Simulation summary

TiN(111) capped by 1 ML O in the next-layer N positions, with one in three O bearing H, HfCl4 adsorbed on a full inhibitor layer of trimethoxy(propyl)silane (bound by Si(nPr)(OMe)3 + H* → SiC5H13O2* + CH4O; 1.8 per nm²), less one molecule per cell,, cell footprint 1.62 nm²
functional: r2SCAN+rVV10
remark: not checked against measurements
adsorption energy of the intact molecule, negative when bound: -1.57 eV

a free-standing (110) film of 8 cation layers cut from cubic (fluorite, Fm-3m) CeO2, at -2% biaxial strain, bare
functional: r2SCAN+rVV10
remark: not checked against measurements
surface energy σ (mean of both faces, relative to the equally strained crystal): 1.43 J/m^2
energy relative to the bulk cubic (fluorite, Fm-3m) phase without strain: 476.2 meV per cation
energy of the equally strained crystal that it was cut from relative to the bulk cubic (fluorite, Fm-3m) phase without strain: 30.8 meV per cation
absolute value of the vacuum-level discontinuity across the film: 0.00 eV

gaseous IrH(CO)2, name: dicarbonylhydridoiridium
functional: CCSD(T)//ωB97X-D3(BJ)
remark: not checked against measurements
vertical IP: 8.60 eV
adiabatic ionization energy: 8.19 eV
vertical EA: 1.25 eV
adiabatic electron affinity Eea: 1.68 eV
VDE of the anion: 2.18 eV

unsupported (100) thin film of brookite-phase TiO2 with 2 cation layers, Miller indices referred to a 9.2 × 5.4 × 5.1 Å cell, clean surface
functional: PBEsol on r2SCAN+rVV10 geometries
remark: not checked against measurements; the film left that phase as it relaxed, and what it became depends on the search; these methods wrongly put other TiO2 phases below rutile
ΔE vs. bulk rutile (P42/mnm): 561.7 meV per cation

(0001) face of ruthenium with 25% of its hcp hollows filled by oxygen in a 2×2 superstructure, C atom (bonded to 3 H and N; C-N 1.46 Å; one of 4 alike) of intact adsorbed HfCp(NMe2)3, adsorbate coverage of 0.99 per nm²
functional: r2SCAN ΔSCF on r2SCAN+rVV10 geometries
remark: its lab check passed, but had no case like this
Fermi-referenced C 1s XPS binding energy calibrated to a single measured peak: 285.25 eV

Al,Ga-codoped polar orthorhombic (Pca2_1) ZrO2 with Al on 3.12% and Ga on 3.12% of the cation sites and compensating vacancies on 1.56% of the O sites, zero stress, one Zr30AlGaO63 special quasirandom structure (SQS)
functional: r2SCAN+rVV10
remark: not checked against measurements
Hill bulk modulus, BH: 195 GPa
GH: 85 GPa

bond scission in CH3N(CH3)CH2CN(CH3)CH3* to give CH3N(CH3)CCH2* and N(CH3)2* on the NiAl(110) facet
functional: non-spin-polarized r2SCAN+rVV10//rev-vdW-DF2
remark: the same calculation in rev-vdW-DF2 missed its lab check; these minima needn't be the lowest
forward activation energy from the local minimum immediately preceding the transition state: 0.752 eV
transition-state energy relative to the local minimum just after it on the reaction path: 0.586 eV

AlMeCl2 adsorbed on α-quartz SiO2(0001) with 9.7 geminal silanols per nm², coverage 0.70 per nm², intact
functional: RPBE-D3//r2SCAN+rVV10
remark: the same calculation in r2SCAN+rVV10 missed its lab check; counts from the monomer, though the vapour can be largely dimers
adsorption energy (negative if bound): -1.20 eV

hydroxylated m-HfO2(-111) with 2.3 terminal and 2.3 bridging OH groups per nm², band of the rock of CH3 bonded to C (mixed with the twist of CH2 bonded to C and S; C-C stretch of CH3 bonded to C; the higher in wavenumber of 2 such; 2 modes per cell) at the reacting site after the step OH* + EtSH → SEt* + H2O, cell covering 1.3 square nanometres
functional: r2SCAN+rVV10
remark: such values missed their lab check in r2SCAN+rVV10; the product may have lower forms
intensity-weighted band center in the harmonic approximation: 1057 cm-1
harmonic band position after H → D exchange: 857 cm-1

parallel-oriented WSe2 bilayer during a lateral shift of its top layer from AbA BcB to AbA CaC stacking, with +2% biaxial strain applied, stacking notation starts at the bottom, capitals mark anions
functional: rev-vdW-DF2
remark: not checked against measurements
strained lattice constant a (fixed at the isolated layer's value at this strain): 3.365 Å
change in the potential step ΔV = V(vacuum above) − V(vacuum below): 122.2 mV
out-of-plane 2D switchable polarisation (magnitude of ΔPz/2): 0.541 pC/m
C11 (2D, monolayer): 107.4 N/m
C12 (2D, monolayer): 20.1 N/m

gas-phase reaction e + MoF5(OH) → OH⁺ + MoF5 + 2e
functional: B2GP-PLYP-D3(BJ)//ωB97X-D3(BJ)
remark: not checked against measurements
thermodynamic threshold (T = 0 K): 15.87 eV

tetragonal (P42/nmc) Hf0.5Zr0.5O2 with Ge on 6.25% of the cation sites, clamped to the polar phase's (111) plane at -3% biaxial strain, in its own lowest orientation, one quasi-random Hf15Zr15Ge2O64 cell
functional: r2SCAN+rVV10
remark: the tetragonal cell is distorted, and is tetragonal only on average
mean qB(Ge): 2.51 e
mean qB(Hf): 2.73 e
mean qB(Zr): 2.69 e
mean qB(O): -1.35 e

surface reaction TaI2* + H* → TaI* + HI* on the Si-terminated TaSi2(10-12) surface
functional: harmonic transition-state theory on rev-vdW-DF2
remark: this method missed its lab check on barriers; the surface itself rearranges
lg(kf/s⁻¹) at 200 °C, site-normalised, unit coverages: -3.8
lg(kf/s⁻¹) at 300 °C, site-normalised, unit coverages: -0.8
lg(kf/s⁻¹) at 400 °C, site-normalised, unit coverages: 1.3

germanium-I, substitutional boron (BGe), expt. lattice, q = -1, Td
functional: HSE06 hybrid DFT
⟨d(B–Ge)⟩ (defect B, 4 neighbors, 64-site cell, 1 k-point): 2.150 Å

Rh3P2 in P-4m2, r2SCAN structure
functional: r2SCAN meta-GGA
remark: the lattice has imaginary phonons at 295 K in one or more functionals
ballistic conductance per unit area across the (001) plane: 0.537 ×10¹⁵ S/m²
ballistic conductance per unit area across the (100) plane: 0.484 ×10¹⁵ S/m²
ballistic conductance per unit area across the (110) plane: 0.464 ×10¹⁵ S/m²
ballistic conductance per unit area across the (101) plane: 0.477 ×10¹⁵ S/m²
ballistic conductance per unit area across the (111) plane: 0.466 ×10¹⁵ S/m²

gas-phase DEA pathway of RuF2(OH) with RuF2⁻ as the ionic fragment and OH as the neutral fragment
functional: ωB97M-V//ωB97X-D3(BJ)
remark: not checked against measurements
thermodynamic threshold (T = 0 K): 0.39 eV